Computed values

formula & symmetry & theory & result \\
\hline
Al4 Pd1 Y1 & No. 63 & DFT (r2SCAN) & absorption cross section per particle volume (C$_{abs}$/V) for a small sphere immersed in water, 400 to 700 nm 12 μm²/μm³; absorption cross section per particle volume (C$_{abs}$/V) for a small sphere immersed in water, 700 to 1350 nm 4.5 μm²/μm³ \\
Ba8 Bi4 F2 O1 & No. 139 & r2SCAN+rVV10 & number of 5p electrons per barium atom in filled states 5.9; normalized first moment of the occupied Ba 5p projected density of states about the VBM -13.72 eV; number of 6s electrons per bismuth atom in filled states 1.8; normalized first moment of the occupied Bi 6s projected density of states about the VBM -9.52 eV; number of 6p electrons per bismuth atom in filled states 4.9; normalized first moment of the occupied Bi 6p projected density of states about the VBM -1.01 eV \\
Ga3 Ni4 Ta1 & No. 166 & DFT (r2SCAN) & calculated band gap 0.0 eV \\
C$_{11}$H$_{10}$N$_{2}$O$_{4}$ & No. 2 & r2SCAN+rVV10 & effective electron mass at 18° to the a direction 2.3 mₑ; effective mass of electrons at an angle of 8° to [11$\bar{1}$] 5.1 mₑ; effective mass of electrons at an angle of 13° to [1$\bar{1}$$\bar{1}$] 46 mₑ \\